Calculated properties

a (110)-oriented tetragonal MgNiN surface (No. 123) (6.6 Å thin film) was studied in r2SCAN (remark: doubtful), where its workfunction equals 4.1 eV. Within LDA, a free-standing 2D crystal of monoclinic ZrVS2Se2 (No. 10) (thickness 1 layer) is found to have a workfunction of 5.8 eV. Within HSE06, a (101)-oriented tetragonal MgSc2Ge2 surface (No. 127) (12.0 Å thin film) is found to have a workfunction of 3.5 eV. a (100)-oriented tetragonal Hf2Au3 surface (No. 129) (3.5 Å thin film) was studied in r2SCAN, where its workfunction equals 4.1 eV. Within SOGGA, a (001)-oriented cubic GdBi surface (No. 225) (15.7 Å thin film) is found to have a workfunction of 4.0 eV. a (001)-oriented tetragonal Ni4Al surface (No. 87) (7.1 Å thin film) was studied in LDA, where its workfunction equals 5.0 eV. A (110)-oriented slab of VPt8 (thickness ≈ 12 Å, Pd substituted for the outermost Pt) was studied in r2SCAN, where its workfunction equals 4.8 eV. The (100) surface of ZrNbN (P4/nmm) (4.9 Å film) was studied in r²SCAN+rVV10, where its workfunction equals 3.3 eV.